CaMo<sub>2</sub>O<sub>4</sub> [Pmmn]; r²SCAN+U; Ca phonon band center 213 cm^-1; Mo phonon band center 218 cm^-1; O phonon band center 436 cm^-1
GeLiNdO<sub>4</sub> [Pbcn]; r2SCAN; Li phonon band center 405 cm^-1; Nd phonon band center 145 cm^-1; Ge phonon band center 296 cm^-1; O phonon band center 443 cm^-1
Zr6Co7Al16 [Fm-3m]; r2SCAN; Zr phonon band center 158 cm^-1; Co phonon band center 195 cm^-1; Al phonon band center 300 cm^-1
Co<sub>2</sub>F<sub>6</sub>Zn [P-31m]; r²SCAN+U; Zn phonon band center 182 cm^-1; Co phonon band center 220 cm^-1; F phonon band center 297 cm^-1